DFT results

zinc metatitanate (#36), +3% uniaxial strain parallel to [010]
functional: r²SCAN
frequency of the lowest Γ-point optical mode (negative values denote imaginary frequencies): -26.44 cm^-1
orientationally averaged electronic relative permittivity ε<sub>r</sub>,∞: 5.519
static refractive index n(0) averaged over directions: 2.349

tetragonal CHN
functional: LDA
frequency of the lowest Γ-point optical mode (negative values denote imaginary frequencies): 269.7 cm^-1

Al<sub>3</sub>As<sub>2</sub>Sb (#44), +1.5% equibiaxial strain in (010)
functional: GGA-PBEsol
frequency of the lowest Γ-point optical mode (negative values denote imaginary frequencies): 73.07 cm^-1
lattice thermal conductivity at 300 K, averaged over x, y and z: 34.02 W m-1 K-1
κ<sub>l</sub>,avg (300 K, no isotope scattering): 34.52 W m-1 K-1

TaRuNiCu (#47), -1.6% equibiaxial strain in (001)
functional: HISS
frequency of the lowest Γ-point optical mode (negative values denote imaginary frequencies): 123.2 cm^-1

SrCuAsF (P4/nmm), +1.12% shear strain between [100] and [001]
functional: GGA-PBEsol
frequency of the lowest Γ-point optical mode (negative values denote imaginary frequencies): 57.03 cm^-1

AuAgF6 (R-3)
functional: BEEF-vdW
remark: doubtful: it relaxed to a cell whose proportions differ from the given one's by over 8%
frequency of the lowest Γ-point optical mode (negative values denote imaginary frequencies): 72.69 cm^-1

Nb4AuSiC2 (P-6m2)
functional: PET-MAD-S 1.6 (machine-learned potential)
frequency of the lowest Γ-point optical mode (negative values denote imaginary frequencies): 76.40 cm^-1

Ir<sub>4</sub>PdAuZn<sub>6</sub> (#139), +1% uniaxial strain parallel to [001]
functional: GGA-PBEsol
frequency of the lowest Γ-point optical mode (negative values denote imaginary frequencies): 63.44 cm^-1

Ba2Zn2Al (Immm), on the lattice of Sr2Zn2Al
functional: GGA-PBEsol
frequency of the lowest Γ-point optical mode (negative values denote imaginary frequencies): 62.32 cm^-1

Mn<sub>5</sub>Sn (#65), cell parameters taken from Mn<sub>5</sub>Ge
functional: PET-OMat-S (machine-learned potential)
frequency of the lowest Γ-point optical mode (negative values denote imaginary frequencies): 173.2 cm^-1

Nb4N2SnS (P-6m2)
functional: PET-OMat-S (machine-learned potential)
frequency of the lowest Γ-point optical mode (negative values denote imaginary frequencies): 73.16 cm^-1

Ta<sub>3</sub>Cu<sub>2</sub> (#139)
functional: GGA-PBEsol
frequency of the lowest Γ-point optical mode (negative values denote imaginary frequencies): 99.58 cm^-1